Calculated properties

Crystal  System  Functional  Remark  Result
a Ga dangling bond (backed by two As and one O) with Mg in place of the Ga near the interface of Al2O3 on Ga-terminated GaAs(001)  0.7 Å into the GaAs from interface 1, the upper cation-terminated (001) face of GaAs against Al2O3  DFT-HSE06  one site in one model; a metastable level; the defect moves or rebonds away from this site; this method missed its lab check  energy of the +2/+1 transition level relative to the valence-band edge of GaAs 0.36 eV
dangling bond of As3≡Ga• type near the GaAs(110)/HfO2 interface  0.9 Å into the GaAs from interface 1, its upper (110) face against HfO2  DFT-r2SCAN  one site in one model; the same calculation in HSE06 failed its lab check on Si and SiC  energy of the +1/0 transition level relative to the valence-band edge of GaAs 0.72 eV; energy of the 0/-1 transition level relative to the valence-band edge of GaAs 0.84 eV